DFT (PBEsol) gives the magnesium cadmium mercury telluride MgCdHg4Te6 in P3m1, No. 156 an E_form of -0.29 eV/atom.
MACE-MPA-0 (machine-learned potential) gives Li2TlAsSe4 in I-42m, No. 121 a lowest optical-branch frequency at the BZ center (negative for an imaginary mode) of 27.83 1/cm.
r2SCAN+SOC predicts that the Nb-Mo compound Nb2Mo in I4/mmm, No. 139 has an average DOS within approximately ±0.2 eV of the Fermi level of 0.879 states/eV per atom and a Fermi-surface average of vF of 5.425 10⁵ m/s.
DFT-LDA predicts that ordered SbP0.5As1.5Al in R3m, No. 160 has an average DOS within approximately ±0.2 eV of the Fermi level of 0.301 states/eV per atom.
Experimentally, SrO (Fm-3m) has a band gap of 5.8 eV. DSH predicts that rock-salt strontia in Fm-3m, No. 225 has a calculated VBM–CBM gap of 6.41 eV.
TPSS predicts that the Mo-Ga compound Mo2Ga in I4/mmm, No. 139 has an E_form of -0.10 eV/atom.
DFT-LDA predicts that TlSiS3 in P-31m (+1.5% biaxial strain in the (0001) plane) has an elastic strain energy of 3.711 meV atom⁻¹ and an average in-plane normal stress (+ tensile, − compressive) of 1.894 GPa.
PET-OMAD-S (machine-learned potential) gives titanium diselenide in Pbcn, No. 60 (ε_biax = -2.4% in the (001) plane, all other strains zero) (remark: without LO-TO splitting) a highest phonon wavenumber at q = 0 (without LO–TO splitting) of 324 1/cm.
HSE06 hybrid DFT gives ordered Hf0.5Zr0.5MoN2 in P2/m, No. 10 a calculated VBM–CBM gap of 0.00 eV.
HSE06 hybrid DFT gives B11 TiAu (+1.12% shear deformation between [110] and [001]) (remark: without LO-TO splitting) a highest phonon wavenumber at q = 0 (without LO–TO splitting) of 305 1/cm.
DFT (PBEsol) gives the magnesium titanium selenide MgTiSe3 in R-3, No. 148 (remark: without LO-TO splitting) a highest phonon wavenumber at q = 0 (without LO–TO splitting) of 300 1/cm.
PET-OMAD-S (machine-learned potential) predicts that the Pt-Pd compound Pt3Pd in I4/mmm, No. 139 ((001)-plane biaxial strain: -1.5%) has an elastic strain energy of 3.827 meV atom⁻¹ and an average in-plane normal stress (+ tensile, − compressive) of -2.941 GPa.
HISS gives the Hf-In-Zn compound HfIn2Zn in I-4m2, No. 119 a calculated VBM–CBM gap of 0.00 eV.
PBEsol+DMFT gives the W-Cu compound W4Cu in I4/m, No. 87 a calculated VBM–CBM gap of 0.00 eV.
HSE06 hybrid DFT predicts that CaPd2SiAs in I4mm, No. 107 has an elastic stiffness constant C33 of 165.3 GPa, an elastic stiffness constant C44 of 45.82 GPa, a Poisson's ratio (Voigt–Reuss–Hill average) of 0.356, a speed of sound (longitudinal, polycrystalline) of 4.795 km/s, a polycrystalline transverse sound velocity of 2.270 km/s and a Debye temperature ΘD from the average sound velocity of 290.5 K.
PBEsol on HSE06 bands with spin–orbit coupling predicts that HfPtS4 in P-3m1 (remark: doubtful) has a hole mobility at 300 K averaged over x, y and z of 16.23 cm² V⁻¹ s⁻¹, a basal-plane hole mobility at 300 K of 11.78 cm² V⁻¹ s⁻¹ and a μh along c at 300 K of 25.15 cm² V⁻¹ s⁻¹.
DD-r2SCANH+SOC gives KIF2 in P63/mmc, No. 194 a calculated Eg^dir of 5.046 eV.
SevenNet-l3i5 (machine-learned potential) gives ordered Cs0.5Rb0.5LiS in P4mm, No. 99 a bulk modulus B0 of 20 GPa.
HSE06 hybrid DFT gives the barium iron carbide BaFe2C2 in I4/mmm, No. 139 ((001)-plane biaxial strain: -3%) (remark: without LO-TO splitting) a highest phonon wavenumber at q = 0 (without LO–TO splitting) of 624 1/cm.
rev-vdW-DF2 predicts that In4Sb3Se in I-42m, No. 121 has an average DOS within approximately ±0.4 eV of the Fermi level of 0.293 states/eV per atom.
WC predicts that boron arsenide in P63/mmc, No. 194 has an average DOS within approximately ±0.2 eV of the Fermi level of 0.317 states/eV per atom and a Fermi-surface average of vF of 11.36 10⁵ m/s.
PET-OMat-S (machine-learned potential) predicts that the strontium zirconium nitride SrZrN2 in P4/nmm, No. 129 has a lowest optical-branch frequency at the BZ center (negative for an imaginary mode) of 75.20 1/cm, a κl,avg (300 K) of 3.476 W/(m K), a basal-plane (⊥ c) lattice thermal conductivity at T = 300 K of 3.916 W/(m K), a c-axis lattice thermal conductivity at 300 K of 2.597 W/(m K) and an average κL at 300 K (isotopically pure) of 3.490 W/(m K).
r2SCAN meta-GGA gives CoSb2-type iridium pernitride (-2.4% uniaxial strain parallel to [010]) a volume of 9.0 A^3/atom.
AM05 predicts that SrGeAs2O8 in C2/m, No. 12 (remark: doubtful) has a hole conductivity effective mass (directional harmonic mean) of 2.029 m₀.